Calculated properties

dilead molybdate (space group C2/m) | r2SCAN+rVV10 | net spin moment 0.00 Bohr magnetons per atom
Co2VO4 (space group P41) | r2SCAN+U | mean atomic volume 10.6 Å^3/atom
ZnWN$_2$ (space group P6$_3$/mmc) | DFT (r2SCAN) | bulk modulus B$_0$ 289 GPa
Pb2VO3F2 (space group I4mm) | r2SCAN+rVV10 | net spin moment 0.00 Bohr magnetons per atom